DFT results

At the DFT (PBEsol) level, monoclinic P21/c HfO2 co-doped with Y (12.5%) and Ta (12.5%) on the cation sublattice (cell and ions relaxed to zero stress, single Hf24Y4Ta4O64 SQS cell) shows a mean static relative permittivity at constant strain of 19.3, a lowest principal static κ at fixed strain of 15.6, an intermediate principal value of the clamped static dielectric tensor of 20.0 and a maximum principal value of the clamped static dielectric tensor (constant strain) of 22.2.

According to DFT-LDA, monoclinic ZrO2, space group P21/c, with Ti substituted on 3.12% of the cation sublattice (cell and ions relaxed to zero stress, single Zr31TiO64 SQS cell) has a mean static relative permittivity at constant strain of 20.1, a lowest principal static κ at fixed strain of 16.2, an intermediate principal value of the clamped static dielectric tensor of 21.0 and a maximum principal value of the clamped static dielectric tensor (constant strain) of 23.1.

According to r2SCAN+rVV10, polar orthorhombic HfO2 (space group Pca2_1) with 3.12% of the cations replaced by In and 3.12% by Ta (cell and ions relaxed to zero stress, single Hf30InTaO64 SQS cell) has a mean static relative permittivity at constant strain of 21.2, an εa at fixed strain (static, long axis) of 18.9, a static dielectric constant along b at fixed strain of 23.0 and a static relative permittivity εr along the polar c-axis at constant strain of 21.5.

At the DFT-LDA level, La-substituted m-phase HfO2 (P21/c) with a La cation fraction of 6.25% and a compensating O-vacancy fraction of 1.56% (epitaxially strained to the (001) plane of the polar phase at +3% biaxial strain, in its own lowest-energy orientation, single Hf30La2O63 SQS) (remark: not checked against measurements) shows a mean static relative permittivity at constant strain of 18.7, an out-of-plane static dielectric constant at constant strain, long and twofold axes lying in the film plane of 20.8, a one third of the trace of the optical dielectric tensor of 4.94, a lowest principal static κ at fixed strain of 16.0, an intermediate principal value of the clamped static dielectric tensor of 19.1 and a maximum principal value of the clamped static dielectric tensor (constant strain) of 20.9.

At the DFT (PBEsol) level, monoclinic (P21/c) Hf0.5Zr0.5O2 with Ni on 9.38% of the cation sites and compensating vacancies on 4.69% of the O sites (stress-free, one quasi-random Zr15Hf14Ni3O61 cell) (remark: the gap is narrow, which makes responses unsure) shows a mean static relative permittivity at constant strain of 18.8, a lowest principal static κ at fixed strain of 16.1, an intermediate principal value of the clamped static dielectric tensor of 19.6 and a maximum principal value of the clamped static dielectric tensor (constant strain) of 20.6.

At the DFT (r2SCAN) level, Hf0.5Zr0.5O2:Er (Pca2₁, 6.25% cation-site substitution, 1.56% of O sites vacant for charge balance) ((111)-oriented film at -2% biaxial strain, single Hf15Zr15Er2O63 special quasirandom structure) (remark: not checked against measurements) shows a mean static relative permittivity at constant strain of 22.5, an εzz^S (static, z along the film normal) of 23.3, a one third of the trace of the optical dielectric tensor of 4.81, an εa at fixed strain (static, long axis) of 19.4, a static dielectric constant along b at fixed strain of 23.5 and a static relative permittivity εr along the polar c-axis at constant strain of 24.7.

According to DFT (PBEsol), polar orthorhombic (Pca21) ZrO2 with Lu on 12.5% of the cation sites and compensating vacancies on 3.12% of the O sites (stress-free, one quasi-random Zr28Lu4O62 cell) has a mean static relative permittivity at constant strain of 29.8, an εa at fixed strain (static, long axis) of 23.2, a static dielectric constant along b at fixed strain of 28.3 and a static relative permittivity εr along the polar c-axis at constant strain of 37.9.

According to r2SCAN+rVV10, Y-substituted m-phase Hf0.5Zr0.5O2 (P21/c) with an Y cation fraction of 6.25% and a compensating O-vacancy fraction of 1.56% (epitaxially strained to the (001) plane of the polar phase at +3% biaxial strain, in its own lowest-energy orientation, single Hf15Zr15Y2O63 SQS) (remark: not checked against measurements) has a mean static relative permittivity at constant strain of 18.6, an out-of-plane static dielectric constant at constant strain, long and twofold axes lying in the film plane of 20.2, a one third of the trace of the optical dielectric tensor of 4.62, a lowest principal static κ at fixed strain of 16.2, an intermediate principal value of the clamped static dielectric tensor of 19.3 and a maximum principal value of the clamped static dielectric tensor (constant strain) of 20.2.

According to DFT (r2SCAN), polar orthorhombic (Pca21) HfO2 with Ba on 3.12% of the cation sites and compensating vacancies on 1.56% of the O sites ((111) film at +3% biaxial strain, one quasi-random Hf31BaO63 cell) (remark: not checked against measurements) has a mean static relative permittivity at constant strain of 27.9, an εzz^S (static, z along the film normal) of 25.8, a one third of the trace of the optical dielectric tensor of 4.63, an εa at fixed strain (static, long axis) of 21.0, a static dielectric constant along b at fixed strain of 29.4 and a static relative permittivity εr along the polar c-axis at constant strain of 33.4.

According to DFT (PBEsol), Si-doped tetragonal ZrO2 (P42/nmc) with 12.5% of the cation sites substituted (cell and ions relaxed to zero stress, single Zr28Si4O64 SQS cell) (remark: the same calculation in r2SCAN+rVV10 missed its lab check; the tetragonal cell is distorted, and is tetragonal only on average) has a mean static relative permittivity at constant strain of 30.0, a lowest principal static κ at fixed strain of 19.7, an intermediate principal value of the clamped static dielectric tensor of 33.3 and a maximum principal value of the clamped static dielectric tensor (constant strain) of 37.0.

According to r2SCAN+rVV10, tetragonal HfO2 (P42/nmc) (epitaxially strained to the (101) plane of the polar phase at -2% biaxial strain, in its own lowest-energy orientation) (remark: this method missed its lab check) has a mean static relative permittivity at constant strain of 48.3, an out-of-plane static dielectric constant (constant strain, fourfold axis ~45° from the surface normal) of 51.0, a lowest principal static κ at fixed strain of 16.3, an intermediate principal value of the clamped static dielectric tensor of 53.7 and a maximum principal value of the clamped static dielectric tensor (constant strain) of 75.0.

According to r2SCAN+rVV10 with PBEsol's Born charges and ε∞, a rutile TiO2 supercell (8 formula units) containing 1 interstitial H plus 1 La substituting for Ti (stress-free P1 phase, most stable arrangement tested, ideal rutile frame with a ≤ b, single-domain state at fixed strain and 0 K) (remark: this method missed its lab check; the rutile cell is partly reconstructed; undoped rutile TiO2 comes out much too soft) has an average static dielectric constant of 40.2, an a-axis static dielectric constant of 33.0, a static dielectric constant along b of 33.4 and a static dielectric constant along c of 54.2.

According to DFT-LDA, Gd-substituted m-phase Hf0.5Zr0.5O2 (P21/c) with a Gd cation fraction of 6.25% and a compensating O-vacancy fraction of 1.56% (epitaxially strained to the (001) plane of the polar phase at -3% biaxial strain, in its own lowest-energy orientation, single Hf15Zr15Gd2O63 SQS) (remark: not checked against measurements) has a mean static relative permittivity at constant strain of 17.3, a clamped static out-of-plane κ for the long axis along the film normal and the 2-fold axis in the film plane of 15.1, a one third of the trace of the optical dielectric tensor of 5.12, a lowest principal static κ at fixed strain of 15.0, an intermediate principal value of the clamped static dielectric tensor of 17.9 and a maximum principal value of the clamped static dielectric tensor (constant strain) of 19.1.

At the hybrid DFT (HSE06) level, polar orthorhombic (Pca21) ZrO2 with Y on 6.25% of the cation sites and F on 3.12% of the anion sites (stress-free, one quasi-random Zr30Y2O62F2 cell) shows a mean static relative permittivity at constant strain of 24.2, an εa at fixed strain (static, long axis) of 20.5, a static dielectric constant along b at fixed strain of 25.9 and a static relative permittivity εr along the polar c-axis at constant strain of 26.2.

According to DFT (r2SCAN), P42/nmc-phase Hf0.5Zr0.5O2 whose cation sites are 6.25% Mn and whose O sites are 3.12% vacant, the vacancies compensating the dopant (cell and ions relaxed to zero stress, single Hf15Zr15Mn2O62 SQS cell) (remark: the same calculation in r2SCAN+rVV10 missed its lab check) has a mean static relative permittivity at constant strain of 46.6, a lowest principal static κ at fixed strain of 20.3, an intermediate principal value of the clamped static dielectric tensor of 42.4 and a maximum principal value of the clamped static dielectric tensor (constant strain) of 77.0.

According to hybrid DFT (HSE06), P21/c monoclinic ZrO2 with 6.25% Al and 3.12% Si cation-site substitution and 1.56% compensating O-site vacancies (cell and ions relaxed to zero stress, single Zr29Al2SiO63 SQS cell) has a mean static relative permittivity at constant strain of 18.5, a lowest principal static κ at fixed strain of 16.3, an intermediate principal value of the clamped static dielectric tensor of 18.4 and a maximum principal value of the clamped static dielectric tensor (constant strain) of 20.8.